Q: What does PBE+D3 give for a sheet of Cd2Br3Cl?
A: The electron affinity is 3.9 eV.

Task: estimate the TPSS result for BaSr2Zr2SnO9 (Cmmm) (remark: doubtful: it includes the strain energy of another functional's geometry).
Answer: mixing enthalpy with respect to Cmmm Ba3Zr2SnO9 and Cmmm Sr3Zr2SnO9 0.697 meV per atom

Q: What does PBEsol give for tetrapalladium sulfide (100) (P-421c, #114) (7.7 Å film)?
A: The electron work function is 5.0 eV.

Task: estimate the PBE result for a neutral missing oxygen atom (site 4 of 4) in Hf3O8Zr (P2/m, #10) (24-atom cell, from the pure elements).
Answer: ΔE_f 6.9 eV

Task: estimate the r²SCAN result for the (11-20) surface of AlBN2 (P3m1) (5.7 Å film).
Answer: average nearest-neighbor distance ⟨d_NN⟩ 1.544 angstrom, separation of the film's two opposite outermost atomic planes 4.628 angstrom and minimum atomic pair distance r_min 1.443 angstrom

Task: estimate the r²SCAN result for the (11-20) surface of InGa2Al2Sb5 (R3m) (6.7 Å film) (remark: doubtful: it includes the strain energy of another functional's geometry).
Answer: γ_surf 0.6 J/m^2

Q: What does r²SCAN give for CrO3V (R3c, #161)?
A: The DOS near E_F (about ±0.4 eV) is 0.371 states/eV per atom, the spin polarization near the Fermi level is -99.99 % and the maximum site-projected spin moment is 2.201 Bohr magnetons.

Q: What does PBE0 give for AlInSb2 (P-4m2, #115)?
A: The theoretical widest gap in the density of states around E_F is 2.160 eV and the theoretical E_LUMO − E_HOMO is 2.160 eV.